| formula | symmetry | case | theory | remark | result | measured |
|---|---|---|---|---|---|---|
| scandium nitride Sc₂N | P6₃mc, hexagonal | - | OFR2 | - | cell volume per atom 15.8 Å³ per atom | - |
| Cd₂Al₂S₂Se₃ | P3̄m1, trigonal | - | HSE06+D3 | - | calculated energy band gap 1.61 eV | - |
| Sr3GeO5 | P-43m | - | PET-OMat-S (machine-learned potential) | - | cell volume per atom 17.1 Å³ per atom | - |
| wurtzite BeO | P6₃mc, hexagonal | P = 2 GPa | r²SCAN | - | lattice parameter a 2.686 Å; unit cell dimension c 4.363 Å; density 3.046 g cm⁻³; average nearest-neighbour interatomic distance 1.640 Å; shortest O nearest-neighbour distance 1.640 Å; longest O bond length in the first coordination shell 1.649 Å | BeO (alpha, P63mc) at ambient pressure: a = 2.698, c = 4.377 Å (298 K); BeO (hexagonal, P63mc) at ambient pressure: density 3008 kg/m³ |
| ordered ReS₀.₅Se₀.₅Te | P3m1, trigonal | - | HSE06+D3(BJ) | - | calculated energy band gap 0.00 eV | - |
| TiSi₂C₃ | P3m1, trigonal | P = 15 GPa | evGW0@r²SCAN | - | calculated energy band gap 1.74 eV | - |
| Zr₃S₄Te₂ | P3m1, trigonal | -3% biaxial strain parallel to (0001) | LDA | - | density of states within about 0.2 eV of the Fermi energy 0.288 states/eV per atom | - |
| ordered Sc₀.₅Al₀.₅N | P4̄m2, tetragonal | -2% biaxial strain parallel to (001) | evGW0@r²SCAN | doubtful: the pseudopotential, basis or grid may have caused an error | calculated energy band gap 3.68 eV | - |
| indium gallium aluminum nitride InGaAlN₃ | P3m1, trigonal | P = 10 GPa | r²SCANh | - | calculated smallest valence-to-conduction band gap at the same k-point 2.038 eV | - |
| Be4SiGe | R-3m | - | r²SCAN | - | density of states within about 0.2 eV of the Fermi energy 0.106 states/eV per atom | - |
| yttrium copper telluride Y₂CuTe | R3m, rhombohedral | - | r²SCAN | - | formation energy per atom -0.82 eV atom⁻¹ | - |
| intermetallic IrPt₂Ag | Pmmm, orthorhombic | - | optB88-vdW | - | softest optical mode frequency at q = 0 (negative if unstable) 86.82 cm⁻¹ | - |